Computed values

InGaZnO4 (P2/m, No. 10), lithium–nitrogen complex (Li_Zn–N_O), Ga and Zn ordered in rows, charge +3, spin 1/2, on the O site with 2 Ga and 2 Zn at a mean 1.99 Å, about C1 symmetry, nucleus: Li with 2 O at 1.74 to 1.80 Å, 1 N at 1.86 Å and 1 Ga at 2.59 Å, part of the defect, 1.86 Å from the atom with the most spin by DD-PBE0 on HSE06 geometries → ⁷Li isotropic hyperfine coupling constant 23.1 MHz, anisotropic ⁷Li hyperfine constant b (A∥ = a + 2b) 4.67 MHz, e²qQ/h for ⁷Li -0.35 MHz, atomic spin population (Voronoi partitioning) 0.026 electrons